PBEsol gives AlTi2SmN (space group P4/mmm, no. 123) a density of 5.810 g/cm³, a mean distance to the nearest neighbour of 2.315 Å, a lattice constant a of 4.179 Å, a lattice constant c of 4.698 Å and a mean distance from the Ti site to its 2 nearest neighbours of 2.090 Å.